First-principles data

RbFePBr (Cc), +2% uniaxial strain along [001]
functional: PBE
remark: doubtful
volume per atom: 29.5 Å³/atom

tetragonal barium indium tantalate (Ba<sub>2</sub>InTaO<sub>6</sub>) (P4/mmm)
functional: PBE
remark: doubtful
CBM effective mass: 0.44 m_0